Computed values

Within SevenNet-0 (machine-learned potential), SnAg₄Se₂S₂ (P4̄2₁m, no. 113) (remark: without LO-TO splitting) is found to have an ω_max(Γ) of 292 cm⁻¹.

Within PBEsol, ZnAl₃ (Pm3̄m, no. 221) (remark: without LO-TO splitting) is found to have an ω_max(Γ) of 304 cm⁻¹.

SrCl₂ (strontium dichloride) (P4₂/mnm, no. 136) was studied in PBE (remark: without LO-TO splitting), where its ω_max(Γ) equals 223 cm⁻¹.

Within PBEsol, CsLuF4 (R-3m) (remark: without LO-TO splitting) is found to have an ω_max(Γ) of 479 cm⁻¹.

NbN (niobium mononitride) (I4₁md, no. 109) was studied in SevenNet-0 (machine-learned potential) (remark: without LO-TO splitting), where its ω_max(Γ) equals 546 cm⁻¹.

Within PBE, TaVCSn (Pmm2, no. 25) (remark: without LO-TO splitting) is found to have an ω_max(Γ) of 693 cm⁻¹.

Within vdW-DF-cx, HfSiTe (P4/nmm) (remark: without LO-TO splitting) is found to have an ω_max(Γ) of 328 cm⁻¹.

Within PET-OMAD-S (machine-learned potential), Si₂GeSn (P3m1, no. 156) (-1.5% uniaxial strain parallel to [11̄00]) (remark: without LO-TO splitting) is found to have an ω_max(Γ) of 443 cm⁻¹.